{"formula": "one H2 molecule on freestanding 1H-MoS2 monolayer with a one-ring vacancy cluster of three Mo and three S atomic columns", "xc": "r²SCAN+rVV10", "remark": "r2SCAN+rVV10 missed its lab check on the few such cases measured; the empty sheet may be in a higher spin state; the molecule can also react with the sheet", "adsorption energy (in its physisorption well, negative if bound) [eV]": -0.035}
{"formula": "wurtzite AlN", "sg": "P63mc", "case": "Ge on Al's site next to Ge on Al's site, in its lowest form at each charge", "xc": "DFT-HSE06", "remark": "the pair may not be bound; not checked against measurements", "relaxation volume (charge +2, Fermi level at the valence band top) [Å³]": 1.7, "relaxation volume (charge +2, Fermi level at the conduction band bottom) [Å³]": 15.7, "slope of the formation energy with tensile biaxial strain in the (001) plane (charge +2, Fermi level at the valence band top) [meV/%]": 189, "slope of the formation energy with tensile strain under uniaxial stress along [100] (charge +2, Fermi level at the valence band top) [meV/%]": 67}